Simulation summary

According to rev-vdW-DF2, the band of the Mo-N stretch of N bonded to Mo and Si (mixed with the twist of NH2 bonded to two Si; one mode per cell) at the reacting site after the step N-H* + MoCl5 → N-MoCl4* + HCl on β-Si₃N₄(0001) with 6.0 NH₂/nm² and 6.0 NH/nm² (cell covering 1.5 square nanometres) (remark: such values missed their lab check in r2SCAN+rVV10; the product may have lower forms) has a vibrational frequency in the harmonic approximation of 1057 cm-1. At the PBEsol level, the band of the torsion of CH3 bonded to N (mixed with the rock of CH3 bonded to N; one mode per cell) at the reacting site before the step O-H* + O-Hf(C5H5)(NMe2)2* → (O)2Hf(C5H5)(NMe2)* + HNMe2 (earlier: HfCp(NMe2)3 binds at O-H and loses NMe2 as HNMe2) on amorphous SiO₂ surface with 4.1 OH groups per nm² (cell covering 1.5 square nanometres) (remark: such values missed their lab check in r2SCAN+rVV10; one small patch, and a learned potential made the glass) shows a vibrational frequency in the harmonic approximation of 315 cm-1. According to HSE06 at r²SCAN's lattice, a S substitutional on O paired with a H interstitial in beta-gallium oxide (space group C2/m, #12) (charge +1, at a 3-fold site of O, C1 symmetry, local vibrational mode: the highest of 2, mainly a stretch of O-H) (remark: the structure may be metastable in r2SCAN; rough, as the stretch pulls hard on its neighbours) has a vibrational frequency in the harmonic approximation of 3570 cm-1. According to r2SCAN, Bi on a lattice site paired with a H interstitial in silicon-I (charge 0, C3v symmetry, local vibrational mode: the 2nd highest of 2, a bend or wag of H across its bond to Si, 2-fold degenerate) has a vibrational frequency in the harmonic approximation of 799 cm-1, a harmonic frequency calculated in the 64-atom host supercell with one k-point of 810 cm-1 and a harmonic LVM frequency ω after D-for-H substitution at the defect of 572 cm-1. At the PBEsol at r²SCAN's lattice level, a W substitutional on Hf paired with a H interstitial in monoclinic hafnium oxide (space group P2₁/c, #14) (charge -1, C1 symmetry, local vibrational mode: the 2nd highest of 2, a bend or wag of H across its bond to W) shows a vibrational frequency in the harmonic approximation of 1178 cm-1. According to r²SCAN+rVV10, the band of the antisymmetric Mo-O stretch of O bonded to Mo and Zr (2 modes per cell) at the reacting site after the step O-H* + MoO2Cl2 → O-MoO2Cl* + HCl on hydroxylated monoclinic ZrO2(-111), with 4.5 bridging OH per nm² (1.3 nm² cell) (remark: such values missed their lab check in r2SCAN+rVV10; the product may have lower forms) has an intensity-weighted band centre (harmonic) of 824 cm-1 and a harmonic frequency with H replaced by D of 822 cm-1. According to rev-vdW-DF2, the band of the scissor of NH2 bonded to Ga (mixed with the antisymmetric deformation of NH3 bonded to Ga; the 2nd highest in wavenumber of 4 such; 3 modes per cell) on GaN(0001), with NH2 on three in four of the top Ga atoms and NH3 on the rest (1.0 nm² cell) (remark: the slab has an unscreened polarization field) has an intensity-weighted band centre (harmonic) of 1568 cm-1. According to r2SCAN, C on O's site next to interstitial H in α-Al2O3 (space group R-3c) (charge +1, C1 symmetry, local vibrational mode: the 2nd highest of 3, a bend or wag of H across its bond to C) has a vibrational frequency in the harmonic approximation of 1238 cm-1 and a harmonic LVM frequency ω after D-for-H substitution at the defect of 920 cm-1. At the ωB97X-D3(BJ) level, gaseous YF2⁻ (singlet, anion of: yttrium difluoride) shows a mode 1 harmonic frequency (3 modes sorted low to high) of 113 cm-1, a mode 2 harmonic frequency (3 modes sorted low to high) of 524 cm-1 and a mode 3 harmonic frequency (3 modes sorted low to high) of 532 cm-1. According to HSE06 at r²SCAN's lattice, a F interstitial paired with a H interstitial in IGZO (space group P2/m, #10) (Ga and Zn ordered in rows, charge 0, C1 symmetry, local vibrational mode: the 2nd highest of 6, a bend or wag of H across its bond to O) has a harmonic frequency calculated in the 84-atom host supercell with one k-point of 1073 cm-1. According to r²SCAN+rVV10, the band of the skeletal bend at CH bonded to two C (mixed with the skeletal bend at C bonded to two C and N; the 3rd highest in wavenumber of 5 such; one mode per cell) at the reacting site after the step aniline → NHPh* + H* (aniline dissociates at a bond to H) on bare Cu(111) (0.9 nm² cell) (remark: such values missed their lab check in r2SCAN+rVV10; the product may have lower forms) has a vibrational frequency in the harmonic approximation of 700 cm-1. According to PBEsol, the band of the C-H stretch of CH2 bonded to C and N (the higher in wavenumber of 2 such; one mode per cell) at the reacting site after the step O-H* + Hf(NEtMe)4 → O-Hf(NEtMe)3* + HNEtMe on Ge(100)-(2×1), with one OH and one H on each dimer, and every OH on the same side of the row (1.3 nm² cell) (remark: the product may have lower forms) has a vibrational frequency in the harmonic approximation of 2954 cm-1. At the HSE06 level, N on S's site next to Nb on Mo's site in 2H-MoS2 (space group P63/mmc) (2H polytype, at the measured lattice, charge 0, Cs symmetry, local vibrational mode: the 2nd highest of 4) shows a vibrational frequency in the harmonic approximation of 592 cm-1. At the PBEsol level, a vacancy of B next to interstitial H in h-BN (space group P63/mmc) (at the measured lattice, charge 0, Cs symmetry, local vibrational mode: the only one, mainly a stretch of N-H) shows a vibrational frequency in the harmonic approximation of 3114 cm-1. According to r2SCAN, a F interstitial paired with an O interstitial in zinc blende Si₀.₅Ge₀.₅ (space group F4̄3m, #216) (an ordered alloy, charge -1, Cs symmetry, local vibrational mode: the 5th highest of 7 found about its light atoms, in a phonon gap) (remark: its lab check passed, but had no case like this; the defect has a further local mode, which wasn't calculated) has a vibrational frequency in the harmonic approximation of 280 cm-1 and a harmonic frequency with one ²⁸Si atom 1.63 Å from the defect's O replaced by ³⁰Si of 277 cm-1. At the ωB97X-D3(BJ) level, gaseous LaBr2⁻ (singlet, anion of: lanthanum dibromide) shows a mode 1 harmonic frequency (3 modes sorted low to high) of 27 cm-1, a mode 2 harmonic frequency (3 modes sorted low to high) of 190 cm-1 and a mode 3 harmonic frequency (3 modes sorted low to high) of 227 cm-1. At the RPBE at r²SCAN's lattice level, a Cl substitutional on C paired with a H interstitial in 4H-silicon carbide (space group P6₃mc, #186) (4H polytype, charge +1, C1 symmetry, local vibrational mode: the 3rd highest of 3, a bend or wag of H across its bond to Si) shows a vibrational frequency in the harmonic approximation of 1265 cm-1. According to rev-vdW-DF2, the band of the symmetric N-H stretch of NH2 bonded to Al (one mode per cell) at the reacting site after the step N-H* + Hf(NEtMe)4 → N-Hf(NEtMe)3* + HNEtMe on saturated AlN(101̄0) with one Al–NH₂ bond per topmost Al and one N–H bond per topmost N (cell covering 0.9 square nanometres) (remark: the product may have lower forms) has a vibrational frequency in the harmonic approximation of 3393 cm-1. At the ωB97X-D3(BJ) level, gaseous VOCl2⁺ (singlet, cation of: dichlorooxovanadium) shows a mode 1 harmonic frequency (6 modes sorted low to high) of 130 cm-1, a mode 2 harmonic frequency (6 modes sorted low to high) of 221 cm-1, a mode 3 harmonic frequency (6 modes sorted low to high) of 284 cm-1, a mode 4 harmonic frequency (6 modes sorted low to high) of 522 cm-1, a mode 5 harmonic frequency (6 modes sorted low to high) of 603 cm-1 and a mode 6 harmonic frequency (6 modes sorted low to high) of 1226 cm-1.